HSE06 hybrid DFT predicts that P1 Zn1 Zr3 (Cmcm) (remark: doubtful: it includes the strain energy of another functional's geometry) has an energy of formation of -0.7 eV per atom.
HSE06 hybrid DFT predicts that Ag10 Al1 Au2 Sn3 (P4mm) (middle dopant–dopant configuration) (remark: doubtful) has a density of states within about 0.4 eV of the Fermi level of 0.236 states/eV per atom.
r2SCAN meta-GGA gives the (11-20) Co1 F6 Mg1 Sn1 surface (P312) (film thickness 10.6 Å) an ionization potential of 5.6 eV.
HSE06 hybrid DFT gives a Ba_La center in La1 P1 Rh1 (I4_1md) (1 of 10 replaced) a density of states within about 0.4 eV of the Fermi level of 0.417 states/eV per atom.